Calculated properties

Task: estimate the HSE06 ΔSCF on r2SCAN+rVV10 geometries result for an O atom (in a molecule with no bond to the surface; bonded to C and Si) of intact adsorbed Si(nPr)(OMe)3 on OH-terminated amorphous SiO2 (4.1 OH nm⁻²) (surface coverage 0.69 nm⁻²) (remark: its lab check passed, but had no case like this; one small patch, and a learned potential made the glass; the surface is metastable, as it has a lower form).
Answer: oxygen 1s ionisation energy referred to the adsorbate-free surface's vacuum level after calibration against a single measured line 537.86 eV and ΔE_B(O 1s) relative to the substrate line -0.31 eV